Calculated properties

## AcNaP2S6 (P-1, no. 2)
r2SCAN results
distance to the next valence band: 0.04 eV

## Ga4CaSe7 (Pmn2_1, no. 31)
r2SCAN+rVV10 results
distance to the next valence band: 0.00 eV

## GaInZnSe2S2 (P1, no. 1)
r2SCAN results
distance to the next valence band: 0.03 eV

## ternary skutterudite Co2Ge3Te3
r2SCAN results
distance to the next valence band: 0.53 eV

## Bi3AsTe3S3 (R3m)
r2SCAN+rVV10 results
distance to the next valence band: 0.30 eV

## K7O2IBr2 (I4/mmm, no. 139)
r2SCAN+rVV10 results
distance to the next valence band: 0.00 eV

## Hf2Sc2O7 (C2/m, no. 12)
r2SCAN results
distance to the next valence band: 0.12 eV

## TcLi5O6 (C2/m, no. 12)
r2SCAN results
distance to the next valence band: 0.03 eV

## C24H12Cl4O8S8 (C2/m, no. 12)
r2SCAN+rVV10 results
distance to the next valence band: 0.04 eV

## Ca2GeS4 (Fddd, no. 70)
r2SCAN+rVV10 results
distance to the next valence band: 0.27 eV

## double perovskite NbScSr2O6 (P2_1/c, no. 14)
r2SCAN results
distance to the next valence band: 0.00 eV

## KI2 (I4/mmm, no. 139)
r2SCAN+rVV10 results
distance to the next valence band: 0.04 eV

## C12H9BrN2O2S (P-1)
r2SCAN+rVV10 results
distance to the next valence band: 0.24 eV

## LaBa2LiTe4 (P2/m, no. 10)
r2SCAN+rVV10 results
distance to the next valence band: 0.00 eV

## N2H7ZnPO4 (P2_1/c, no. 14)
r2SCAN+rVV10 results
distance to the next valence band: 0.00 eV

## Ti2Se9 (P-1, no. 2)
r2SCAN+rVV10 results
distance to the next valence band: 0.04 eV

## Cd3(C4O4)2(OH)2 (C2/m, no. 12)
r2SCAN+rVV10 results
distance to the next valence band: 0.00 eV

## PaRb2CsO4 (C2/m, no. 12)
r2SCAN results
distance to the next valence band: 0.49 eV

## C24H40O6 (P-1, no. 2)
r2SCAN+rVV10 results
distance to the next valence band: 0.32 eV

## NiRb2Sb2 (Cmcm, no. 63)
r2SCAN+rVV10 results
distance to the next valence band: 0.26 eV

## C4H2BrIN2 (Pnma, no. 62)
r2SCAN+rVV10 results
distance to the next valence band: 0.18 eV

## Bi2TeI (R-3m)
r2SCAN+rVV10 results
distance to the next valence band: 0.00 eV

## LiBr·H2O (Cmcm)
r2SCAN results
distance to the next valence band: 0.00 eV

## AgC2N3 (Pnma, no. 62)
r2SCAN+rVV10 results
distance to the next valence band: 0.00 eV